Computed values

Formula; Case; Method; Total net spin on gold atoms [electrons]; Total net spin on magnesium atoms [electrons]; Total net spin on oxygen atoms [electrons]
MgO (magnesium oxide); Mg-site Au, charge 0, spin 1/2, about D4h symmetry; PBEsol on HSE06 geometries; 0.49; 0.02; 0.49